Simulation summary

Calculations on zincblende BSb with GGA-PBEsol yield a B0 of 99 GPa.

With GGA-PBE, we obtain for AgSn (space group Pmmn) a lowest zone-center optical phonon frequency (negative if imaginary) of 37.90 cm^-1.

Calculations on 2H-WSe2 (-4.5% uniaxial deformation along [0001]) with MS2 yield a calculated band gap of 0.7 eV. Experiment gives WSe2 (P63/mmc) a band gap of 1.2 eV (n-type).

Calculations on Fe6AlSbN2 (space group Fm-3m) with GGA-PBE yield a near-Fermi-level density of states (DOS, window half-width ≈ 0.2 eV) of 0.977 states/eV per atom, an electron spin polarization in an energy window around EF of -43.61 % and a maximum local spin moment of 1.841 Bohr magnetons.